DFT results

| Compound | Symmetry | System | Functional | Calculated Eg [eV] | lab value |
|---|---|---|---|---|---|
| LiYSeTe | P3m1 | on the lattice of LiScSeTe | HSE | 2.00 | - |
| PdRh₂Zn | I-4m2 | - | GGA-PBEsol | 0.00 | - |
| MgSnBr₆ | R-3 | (0001) in-plane biaxial strain of +3% | evGW@r2SCAN | 3.47 | - |
| CaSiAs₂ | I-42d | - | MS-B86bl | 1.26 | - |
| AsNS₂F₆ | C2/m | - | HSE06+D3(BJ) | 3.44 | - |
| RbO₂Cl | Cmcm | (001) in-plane biaxial strain of +0.5% | HSE | 4.18 | - |
| indium monosulfide (InS) | Pnnm | (001) in-plane biaxial strain of +1% | PBEsol+D3 | 1.33 | unstrained InS (orthorhombic, Pnnm): band gap = 1.9 eV |
| Na₂Cd₂F₄BrCl | I4mm | - | HSE | 4.26 | - |
| HfTi₃C₂N₂ | Pmmm | - | GGA-PBEsol | 0.00 | - |
| tetragonal SiS2 | I-42d | +1.5% uniaxial strain along [110] | AM05 | 3.17 | - |
| In₂Al₃GaP₄Sb₂ | Cm | - | r²SCAN | 0.38 | - |
| ZrNiCu | I4mm | - | AM05+SOC | 0.00 | - |
| La₃Bi₆SbAs₂ | C2/m | (010) in-plane biaxial strain of -0.5% | MVS | 0.00 | - |
| Mg₂ZnO₃ | P-6m2 | - | evGW@r2SCAN | 4.98 | - |
| AlGa₂PO₇ | Cm | - | r²SCAN | 4.80 | - |
| BaScLiSSe₂ | Cmcm | (100) in-plane biaxial strain of +1% | HSE | 2.12 | - |
| Pb₃ZnSeTe₃ | Amm2 | - | HSE | 1.19 | - |
| SiGe | Pmma | at 3 GPa | N12-SX | 1.00 | Si0.5Ge0.5 (alloy, amorphous): optical gap = 1.45 eV (film, hydrogenated a-Si,Ge:H, about 50 at.% Ge, glow discharge, Tauc plot) |
| Pb₂GeTe₂F₂ | P-4m2 | lattice fixed to that of Ba₂GeTe₂F₂ | SCAN+rVV10 | 0.29 | - |
| ZnTe | P3m1 | - | HSE | 2.25 | ZnTe (phase not stated): band gap = 2.25 eV (direct, mainly room-temperature values) |
| Hf₅S₃Se₅Te₂ | P3m1 | (0001) in-plane biaxial strain of +3% | HISS | 0.61 | - |
| LaCoPtAs2 | I-4m2 | - | HSE | 0.00 | - |
| CsNaMoCl₆ | P312 | (0001) in-plane biaxial strain of +1.2% | GGA-PBEsol | 0.00 | - |
| Nb₆RhAu | Pm-3 | - | HSE03 | 0.00 | - |